At the PBEsol on HSE06 geometries level, Al-site Be neighboring Al-site Mg in wurtzite aluminium nitride (charge 0, spin 1, about C1 symmetry, nucleus: Al with 4 N at 1.87 to 1.90 Å, 1.89 Å from the atom with the most spin) shows a ²⁷Al nuclear quadrupole coupling constant (NQCC) of 4.87 MHz and a site spin magnetisation (Voronoi-cell integration) of 0.001 electrons.
According to r²SCAN on HSE06 geometries, interstitial Mo in α-aluminum(III) oxide (R-3c) (charge +1, spin 1/2, about Ci symmetry, nucleus: Al with 6 O at 1.80 to 2.17 Å and 1 Mo at 2.26 Å, 2.26 Å from the atom with the most spin, mean of 2 alike) has a ²⁷Al nuclear quadrupole coupling constant (NQCC) of -10.7 MHz and a site spin magnetisation (Voronoi-cell integration) of 0.001 electrons.